Task: estimate the PBEsol result for the band of the bend of OH bonded to B (mixed with the Si-O stretch of O bonded to B and Si; B-O stretch of O bonded to B and Si; the highest in wavenumber of 3 such; one mode per cell) at the reacting site before the step B-O-H* + Hf(NMe2)4 → B-O-Hf(NMe2)3* + HNMe2 (earlier: BCl3 binds at O-H and loses Cl as HCl, then H2O replaces the grafted group's Cl with OH, releasing HCl (twice)) on α-cristobalite SiO2(101) slab bearing 4.9 single silanols (≡Si-OH) per square nanometer of surface (1.6 nm² cell) (remark: not checked against measurements).
Answer: surface-normal component of the infrared intensity per cell 50 km/mol

Task: estimate the rev-vdW-DF2 result for the band of the antisymmetric C-H stretch of CH3 bonded to Si (6 modes per cell) at the reacting site after the step Si-H* + SiMe3(NMe2) → Si-SiMe3* + HNMe2 on fully H-covered Si(111) surface (one terminal H per first-layer Si) (1.2 nm² cell) (remark: not checked against measurements; the product may have lower forms).
Answer: surface-normal component of the infrared intensity per cell 14 km/mol